Calculated properties

According to r²SCAN+rVV10, 1T-HfTe2 in P-3m1 has a total magnetic moment per atom of 0.00 μB/atom.

At the r²SCAN+U level, SrY₂NiO₅ in No. 63 (remark: the magnetic order is undecided) shows a total magnetic moment per atom of 0.00 μB/atom.

According to r²SCAN, Mn₃CTe in No. 115 has a total magnetic moment per atom of 0.00 μB/atom.

According to r²SCAN, Sr3WCr2MnCu2 in Cmcm has a total magnetic moment per atom of 0.00 μB/atom.

According to HSEsol, Li₁₀Hg₂S₇ in No. 42 has a total magnetic moment per atom of 0.00 μB/atom.

At the r²SCAN level, Ca₆ZrSi₄ in No. 215 shows a total magnetic moment per atom of 0.00 μB/atom.

At the r²SCAN+rVV10 level, Ni2Bi in Cmcm (remark: the magnetic order is undecided) shows a total magnetic moment per atom of 0.20 μB/atom.

According to r²SCAN+U, Mn2Fe8O5(PO4)5 in C2/c has a total magnetic moment per atom of 0.00 μB/atom.

According to r²SCAN, HfPtCu in Cmcm has a total magnetic moment per atom of 0.00 μB/atom.

According to r²SCAN+rVV10, GeSe₂ in No. 26 has a total magnetic moment per atom of 0.00 μB/atom.

According to r²SCAN, Tc₂FeAl in No. 123 has a total magnetic moment per atom of 0.00 μB/atom.

At the r²SCAN level, Zr₂Cr₃Si₅ in No. 46 shows a total magnetic moment per atom of 0.00 μB/atom.